formula  symmetry  system  lab value  method  remark  calculated electronic band gap [eV]
La₂Sr  P3̄m1  -  -  DFT (PBEsol)  -  0.00
BiSc₃Te₂  -  (001)-oriented slab, approximately 12 Å thick, indexed in the unit cell of the ordered structure  -  hybrid DFT (HSE06)  -  0.00
Ta4CoNiAl6  P2/m  -  -  DFT (r2SCAN)  -  0.00
silver aluminium selenide  R3̄m  -  AgAlSe2 (chalcopyrite, I-42d): band gap 2.55 eV  hybrid DFT (HSE06)  -  1.83
Y₂SiSe(112̄0) slab  R3̄m  slab thickness = 12.1 Å  -  optB86b-vdW  -  0.00
MgInBi  F-43m  (110) surface, 7.4 Å film  -  DFT (r2SCAN)  -  0.00
GeSSe  Pmm2  sheet, 2 layers  -  r²SCAN+D3(BJ)  -  0.42
GaIr₂YSi  P4/nmm  -  -  DFT (PBEsol)  -  0.00
Ag₃Rh₂Mg₄(101̄0) slab  P3̄m1  slab thickness = 7.7 Å  -  hybrid DFT (HSE06)  -  0.00
CaSr₅  Pmmn  -  -  hybrid DFT (HSE06)  -  0.00
Co4GaAl3  Pmmm  -  -  BEEF-vdW  -  0.00
Pt₂MoSi₂Ge  -  (010)-oriented slab, approximately 9 Å thick, indexed in the unit cell of the ordered structure  -  DFT (LDA)  -  0.00
Hf4SiP  P4/mcc  (101) surface, 6.0 Å film  -  BLYP  -  0.00
ordered ZnSn₀.₅Ge₀.₅N₂  Pmn2₁  -  -  DFT (PBEsol)  -  0.64
IrPS₃Se  C2/m  -  -  HISS+SOC  -  3.02
ferrous fluoride(110) slab  C2/m  slab thickness = 9.2 Å  -  HISS  not the ground state  4.08